Computed values

r2SCAN run on NiCuIr [Imma, #74], external pressure of 4.5 GPa finished: density of states within about 0.2 eV of the Fermi energy = 0.889 states/eV per atom, near-E_F spin polarization = -45.64 %, maximum local spin moment = 0.832 μ_B
SevenNet-l3i5 (machine-learned potential) run on Tl₂TeO₂F₄ [I4/m, #87] finished: formation energy from the elements = -1.6 eV/atom
BEEF-vdW run on chalcopyrite AgAlS₂, -2% (100) biaxial strain finished: calculated band gap E_g = 2.1 eV; vs lab value: unstrained AgAlS2 (chalcopyrite, I-42d): band gap 3.13 eV
PBEsol run on Cr₂TaHfC₄ [P2/m, #10] (remark: not the ground state) finished: speed of sound (longitudinal, polycrystalline) = 6.793 km s⁻¹, aggregate shear-wave velocity V_S = 4.002 km s⁻¹, Debye temperature Θ_D from the average sound velocity = 613.5 K
HSE06 run on Al₃B₂Sb₅ [I4̄m2, #119], -4.5% (001) biaxial strain finished: calculated band gap E_g = 0.6 eV
r2SCAN+rVV10 run on NiO2 [Fm-3m] finished: average volume per atom = 8 Å³ per atom
HSE06 run on PdPtOCl₂ [C2/c, #15] finished: calculated band gap E_g = 2.3 eV
r2SCAN run on Pd₄Si [P4/nmm, #129] finished: average volume per atom = 15 Å³ per atom